DFT results

Within PBEsol+SOC, Rh₂AuGe (Fm3̄m) (on the lattice of Rh2CuGe) is found to have a computed bandgap of 0.0 eV.
Within r2SCAN, ZnN₂ (C2/m) (remark: doubtful) is found to have a c lattice constant of 6.222 Å.
Hf2O3 (C2/m) (+0.75% uniaxial strain along [010]) was studied in r2SCAN, where its length of lattice vector a equals 5.348 Å, its b equals 9.238 Å, its c lattice constant equals 5.424 Å, its mass per unit volume equals 10.43 g/cm³, its average nearest-neighbor distance equals 2.134 Å and its min. Hf–1NN distance equals 2.101 Å.
Cd₃Mg₂Se₃TeS (Cm) was studied in BEEF-vdW, where its electron effective mass m* equals 0.14 mₑ.